Simulation summary

Task: estimate the a collision-limit estimate on ωB97M-V//PBE0-D3(BJ) result for the gas-phase reaction Pt(EtCp)Me3 → Pt(EtCp)Me2 + Me (remark: not checked against measurements).
Answer: log10 of an upper bound on the high-pressure rate constant in s⁻¹ at 200 °C -4.6, log10 of an upper bound on the high-pressure rate constant in s⁻¹ at 300 °C -0.5 and log10 of an upper bound on the high-pressure rate constant in s⁻¹ at 400 °C 2.4

Q: What does LAK with a full core hole on r2SCAN geometries give for an O atom (neighbours Ga at 1.96 Å (which has 4 O), In at 2.12 Å (5 O), Zn at 2.13 Å (4 O), In at 2.16 Å (5 O)) in amorphous In-Ga-Zn oxide (In:Ga:Zn = 2:1:1) (defect-free, quenched sample 2, 1 eV broadening, energy scale calibrated to ZnO's measured peak) (remark: such values missed their lab check; a learned potential made the glass)?
A: The leading-edge position of the O K-edge XAS at σ_abs = 0.25 Mb is 532.02 eV, the centre of gravity of the oxygen K-edge X-ray absorption spectrum over 528–548 eV is 538.47 eV, the energy of the 1st of 3 peaks in the oxygen K-edge X-ray absorption spectrum is 534.3 eV, the photon energy of O K-edge absorption peak 2 of 3 is 536.7 eV and the O K-edge photoabsorption peak location (no. 3 of 3) is 544.2 eV.

Q: What does ωB97M-V/C-PCM//B3LYP-D4 give for the aqueous cleavage of the Si-O bond of Si(OSiH3)2(CH3)-OSiH3 (a cluster model of a low-k organosilicate) by HF with H3PO4 (3 further explicit waters, etchant at 1 mol/L, its parts already together, associative path) (remark: this method missed its lab check)?
A: The overall free-energy barrier ΔG‡ (25 °C, largest climb from the reactants or any earlier minimum) is 83.4 kJ mol⁻¹ and the log10 of the Eyring rate constant per bond (s⁻¹) at 25 °C and 1 M preassociated etchant is -1.8.

Q: What does HSE06 give for V_O–V_Ti in anatase (titanium dioxide) (charge -1, spin 1/2, about Cs symmetry, nucleus: O with 2 Ti at 1.98 Å, with the most spin) (remark: this charge is never the stable one)?
A: The ¹⁷O A-tensor eigenvalue of smallest magnitude is 82.4 MHz, the ¹⁷O A-tensor eigenvalue of intermediate magnitude is 84.3 MHz, the ¹⁷O principal hyperfine coupling constant (largest in magnitude) is -305 MHz and the core-polarization contribution to the ¹⁷O isotropic hyperfine coupling constant is 112 MHz.

Task: estimate the LDA result for HfO2:Al,Ge (P21/c monoclinic), Al on 12.5% and Ge on 6.25% of cation sites, compensating vacancies on 3.12% of O sites (zero stress, one Hf26Al4Ge2O62 special quasirandom structure (SQS)) (remark: not checked against measurements; the polar phase is strongly distorted).
Answer: energy relative to the polar orthorhombic Pca2_1 phase -67.3 meV per formula unit

Q: What does GGA-PBEsol give for RuAl (CsCl prototype), Σ5 (310)[001] symmetric tilt GB, Cu on Al site (one solute per 0.84 nm² of boundary area) (remark: not checked against measurements)?
A: The change in ideal work of separation per segregant atom, Rice-Wang thermodynamic model, segregant remaining at its as-fractured site (negative if embrittling) is 0.34 eV.

Task: estimate the ωB97M-V//ωB97X-D3(BJ) result for the gas-phase dissociation TiCp2Me2⁺ → TiCpMe2⁺ + Cp (remark: not checked against measurements).
Answer: dissociation energy at 0 K 2.22 eV

Task: estimate the transition-state theory on RPBE//r2SCAN+rVV10 result for the reaction GeH2(g) + Cl* → GeH2Cl* (insertion in a surface bond) at a surface Ge atom on Ge(111) surface with Cl termination (periodic surface cell, 1.25 nm²) (remark: not checked against measurements; other bonds change too; the saddle may be that of another motion).
Answer: lg(r/s⁻¹) per free surface site, gas → TS, 1 Torr, 300 °C -2.5, lg(r/s⁻¹) per free surface site, gas → TS, 1 Torr, 400 °C -1.9 and lg(r/s⁻¹) per free surface site, gas → TS, 1 Torr, 500 °C -1.5

Task: estimate the scalar-relativistic LDA result for an isolated neutral Ne–Mn atom pair (state: lowest found, energy reference: free atoms) (remark: not checked against measurements).
Answer: E_int at R = 0.125 Å 12083.4 eV, E_int at R = 0.15 Å 8740.7 eV, E_int at R = 0.2 Å 4971.0 eV, E_int at R = 0.25 Å 3097.2 eV, E_int at R = 0.3 Å 2079.7 eV and E_int at R = 0.35 Å 1462.1 eV

Task: estimate the HSEsol result for Li on Zn's site next to interstitial H in InGaZnO4 (P2/m) (with its cations ordered, in its lowest form at each charge) (remark: the supercell may bias an open shell's anisotropy; not checked against measurements).
Answer: rate of change of the formation energy with equibiaxial tensile strain in (001), charge +1, Fermi level at the top of the valence band 58 meV/% and ∂E_form/∂ε for [100] uniaxial loading with free lateral relaxation, tensile strain positive, charge +1, Fermi energy at the VBM 11 meV/%

Q: What does harmonic transition-state theory on rev-vdW-DF2 give for the reaction Ni(dmap)2* → Ni(CH3N(CH3)CHCH(CH3)O)(dmap)* + H* on Si-terminated NiSi2(111) (dmap: 1-dimethylamino-2-propoxide) (remark: this method missed its lab check on barriers)?
A: The lg(k_fwd/s⁻¹) at 200 °C is -6.4, the lg(k_fwd/s⁻¹) at 300 °C is -3.0, the lg(k_fwd/s⁻¹) at 400 °C is -0.6, the 300 °C reverse rate constant per site at unit coverages, log10(k/s⁻¹) is -17.3 and the reactive sticking coefficient at 300 °C (log10) is -9.0.

Task: estimate the r2SCAN+rVV10 result for rutile TiO2 ((001) film clamped to the lattice of MoO2, space group I-4) (remark: not checked against measurements).
Answer: relative contribution of O orbitals to the VB edge 0.94, relative contribution of Ti orbitals to the VB edge 0.06, Ti contribution to the conduction band minimum 0.94 and O contribution to the conduction band minimum 0.06

Task: estimate the scalar-relativistic LDA result for an isolated neutral Mg–Sc atom pair (state: lowest found, energy reference: free atoms) (remark: not checked against measurements).
Answer: E_int at R = 1.6 Å 7.335 eV, E_int at R = 1.8 Å 3.801 eV, E_int at R = 2 Å 1.794 eV, E_int at R = 2.2 Å 0.635 eV, E_int at R = 2.4 Å 0.010 eV and E_int at R = 2.6 Å -0.270 eV

Q: What does LC-ωPBE-D3(BJ)/SMD//B3LYP-D4 give for water-induced Ge–Ge bond scission in the GeH(GeH3)(OH)-GeH3 cluster model of germanium in aqueous solution (extra explicit H2O: 3, medium: pure water, mechanism: direct with no adduct) (remark: this method missed its lab check; ωB97M-V's barriers for Ge and SiGe are far above those from measured etch rates)?
A: The overall free-energy barrier ΔG‡ (25 °C, largest climb from the reactants or any earlier minimum) is 156.0 kJ mol⁻¹ and the decadic logarithm of the Eyring–Polanyi rate per bond in s⁻¹ at 25 °C in neat water is -14.5.

Q: What does RPBE on rescaled r2SCAN geometries give for a free-standing 1.17 nm thick (110) film of Au (Fm-3m) (8 atomic layers) (remark: not checked against measurements)?
A: The energy per atom relative to the bulk crystal at 0 K is 0.131 eV per atom and the effective surface energy γ_eff at 0 K (excess energy per nominal area) is 0.68 J/m2.

Q: What does transition-state theory on r2SCAN on r2SCAN+rVV10 geometries give for one CO2 molecule in organosilica glass (SiCOH) with Si:CH3 = 3:1 (model composition Si30C10O55H30) (remark: not checked against measurements; the glass is a bond-switching model; uncertain by an order of magnitude or more; a real film may be far more permeable; in some cells one of the path's saddles is unconfirmed, so the barrier may be too low)?
A: The log10 permeability in mol/(m s Pa) at 200 °C (dilute-gas limit, median of 5 cells) is -21.1 and the log10 permeability in mol/(m s Pa) at 400 °C (dilute-gas limit, median of 5 cells) is -19.2.

Task: estimate the transition-state theory on r2SCAN+rVV10 result for the reaction Hf(OiPr)4 → C12H27HfO4* + H* (by C-H scission; Hf(OiPr)4 = tetraisopropoxohafnium) at a full inhibitor layer of (dimethylamino)trimethylsilane (bound by SiMe3(NMe2) → SiC5H14N* + ½ H2; 1.9 per nm²) on bare Ru(0001) (1.57 nm² cell, gas at 10 Pa) (remark: not checked against measurements; an unconfirmed saddle; assumes that the H is carried off; the inhibitors move aside, over an unknown barrier; with estimated vibrations).
Answer: lg(r_net / s⁻¹) per site, competing pathways excluded, T = 150 °C -2.6, lg(r_net / s⁻¹) per site, competing pathways excluded, T = 250 °C -3.0 and lg(r_net / s⁻¹) per site, competing pathways excluded, T = 350 °C -3.3

Q: What does r2SCAN+rVV10 give for the reaction AlEt3 → AlEt2* + Et* (AlEt3 = triethylaluminium) at a full inhibitor layer of butanethiol (bound by BuSH → C4H9S* + ½ H2; 5.9 per nm²), less one molecule per cell, on clean (110) facet of Mo (simulation cell cross-section 1.54 nm²) (remark: the inhibitors move aside, over an unknown barrier)?
A: The Bader charge on the reacting Al atom in the transition state is 1.95 e and the Bader charge on the reacting C atom in the transition state is -0.38 e.

Task: estimate the transition-state theory on r2SCAN+rVV10 result for the reaction OctPO3H2 → C8H18O3P* + H* (by O-H scission, opening one of the surface's Si-N bonds; OctPO3H2 = octylphosphonic acid) on a-Si3N4 surface bearing 4.3 NH2 groups and 4.3 NH groups per nm² (A = 2.33 nm², P = 10 Pa) (remark: this method missed its lab check on sticking probabilities; a higher saddle may lie on the way; its edge-sharing tetrahedra may be unusually reactive; one patch of a glass that a learned potential made; the slab has a lower form).
Answer: log10 of the prefactor of the reaction from the adsorbed state in s⁻¹ at 250 °C 13.8 and log10 of the rate constant from the adsorbed state in s⁻¹ at 250 °C 12.0

Q: What does r²SCAN give for a Zn atom (neighbours O at 1.92, 1.95 and 1.99 Å; H at 1.71 Å; nearest metal In at 3.21 Å; 1.71 Å from the defect) at interstitial H (charge -1; as H on metal; nearest metals Zn at 1.7 Å, In at 1.9 Å, In at 2.9 Å, Zn at 3.1 Å and In at 3.5 Å) in amorphous multicomponent oxide with In, Ga and Zn cations in a mole ratio of 5:1:3 (remark: such values missed their lab check; a learned potential made the glass; usually not the lowest form at this charge; includes a lasting rearrangement of the glass)?
A: The C_Q(⁶⁷Zn) is -13.4 MHz and the quadrupolar asymmetry is 0.79.

Task: estimate the BEEF-vdW on rescaled rev-vdW-DF2 geometries result for inward hopping of H at the Si termination of IrSi(011) (axes b < a < c, the most weakly bound atom of an adsorbed layer of 10.2 H atoms/nm² (8 per cell), with the others left on the surface, from its most stable site on the surface to that up to 2.15 Å deep) (remark: not checked against measurements).
Answer: overall barrier height excluding zero-point energy 1.60 eV

Task: estimate the r2SCAN+rVV10 result for an adatom of Na on free-standing monolayer 2H-MoSe2 (remark: depends on the cell's size; a carrier spreads over the cell; not checked against measurements).
Answer: binding energy of the free neutral atom to the sheet (positive if bound) 1.27 eV

Q: What does rev-vdW-DF2//r2SCAN+rVV10 give for the etch step (*O)2TiF2 + H2O(g) → (*O)TiF2(OH) + *OH (H2O breaking the Ti-O back bond; once the site has reacted with 1 HF; Ti in place of the reacting Si atom; the site also has a dative bond to *OH) on α-cristobalite SiO2(101) with 4.9 single silanols per nm² (1.63 nm² cell) (remark: r2SCAN+rVV10 missed its lab check on barriers)?
A: The intrinsic activation barrier (referenced to the adsorbed reactants) is 0.91 eV, the barrier height relative to the separated reactants is 0.29 eV and the reverse activation barrier is 0.23 eV.

Q: What does GGA-PBEsol give for P42/nmc Hf0.5Zr0.5O2 containing 12.5 cation% Gd, 6.25 cation% Ti and compensating vacancies on 3.12% of O sites (zero stress, one Hf13Zr13Gd4Ti2O62 special quasirandom structure (SQS)) (remark: not checked against measurements; the tetragonal cell is distorted, and is tetragonal only on average)?
A: The average ion-clamped dielectric constant ε_∞ is 5.26.